First-principles data

crystal & space group & functional & free-carrier plasma frequency [eV] & rms Fermi velocity ⟨v_F²⟩^(1/2) [×10⁵ m/s] & ρ$_{0λ}$ product [×10⁻¹⁶ Ω m²] & ω$_{p}$,min [eV] & largest intraband plasma frequency [eV] & product of bulk resistivity and mean free path (ρ$_{0λ}$) along the optimal axis [×10⁻¹⁶ Ω m²] \\
\hline
In$_{2}$RhS$_{4}$ & Imma, no. 74 & r2SCAN meta-GGA & 2.23 & 3.72 & 39.4 & 1.95 & 2.46 & 31.4 \\
Hf4Ni3P8 & P-4m2 & r2SCAN meta-GGA & 4.02 & 5.91 & 19.4 & 1.75 & 4.77 & 14.1 \\
Rh$_{5}$Pt & P4/mmm, no. 123 & r2SCAN meta-GGA & 8.59 & 5.40 & 3.84 & 8.14 & 8.80 & 3.59 \\
Sc$_{2}$FeC$_{2}$ & Pnma, no. 62 & r2SCAN meta-GGA & 2.09 & 2.57 & 31.6 & 1.61 & 2.64 & 21.5 \\